Simulation summary

DFT (r2SCAN) gives H at the coincidence interface of Cu(111) with Ta-terminated rock-salt TaN(111) (one solute atom per 0.72 nm², matched at 13:9 surface cells, rotated by 13.9°, TaN strained by -2.3% and -2.3%) (remark: not checked against measurements; an idealized interface, with no sites tried inside the TaN; the partner has distorted; the conductor would break within itself first) a free surface segregation energy, bulk Cu interstitial site → TaN fracture surface (negative when surface-bound) of -1.84 eV.

DFT (r2SCAN) predicts that interfacial O at coincident Cu(001)/TiN(001) (A = 0.83 nm² per solute, coincidence lattice of 13:9 surface meshes, azimuthal rotation 33.7°, TiN strained by 1.5% and 1.5%) (remark: not checked against measurements; an idealized interface, with no sites tried inside the TiN) has an interstitial-solute segregation energy to the Cu fracture surface from bulk copper (negative for favorable segregation) of -3.00 eV.

DFT (r2SCAN) predicts that N at the Σ3 (111)[1-10] symmetric tilt grain boundary in fcc Cu (one solute atom per 0.66 nm²) (remark: not checked against measurements) has a free surface segregation energy E_seg (bulk Cu interstitial reference, most stable site on either fracture surface, exothermic negative) of -0.69 eV.

DFT (r2SCAN) predicts that N at the coincidence interface of Cu(111) with O-terminated α-quartz SiO2(0001) (one solute atom per 0.66 nm², matched at 4:1 surface cells, rotated by 0°, SiO2 strained by 2.8% and 2.8%) (remark: not checked against measurements; an idealized interface, with no sites tried inside the SiO2; the conductor would break within itself first; the bare oxygen-rich face may have a lower form) has an interstitial-solute segregation energy to the Cu fracture surface from bulk copper (negative for favorable segregation) of -1.44 eV.